Computed values

4H-SiC (P63mc) with a substitutional B concentration of 1.3×10²¹/cm³ (2.78% of Si lattice sites), periodic neutral impurity centers of 3m symmetry, hexagonal site with a first shell of 4 C, pristine r2SCAN lattice vectors, non-SOC calculation / DFT (r2SCAN) (remark: not checked against measurements; another form is close in energy, and other methods may prefer it) / shift of the lowest split CBM level upon doping: 0.087 eV / spectral weight of the lowest level of the split conduction band edge: 87 % / energy shift on doping of the second-lowest component of the split conduction band minimum: 0.285 eV / spectral weight (split conduction band edge, 2nd-lowest level): 12 %
3C-SiC (F-43m) with Bi on 6.25% of the C sites (3.0×10²¹ cm⁻³), periodic array of neutral dopants, at the undoped r2SCAN lattice, no spin-orbit coupling / HSE06 on r²SCAN geometries (remark: not checked against measurements; its carriers are neither clearly free nor bound; the conduction band edge is ill-defined) / shift of the lowest split CBM level upon doping: -1.443 eV / spectral weight of the lowest level of the split conduction band edge: 30 % / energy shift on doping of the second-lowest component of the split conduction band minimum: 0.197 eV / spectral weight (split conduction band edge, 2nd-lowest level): 64 %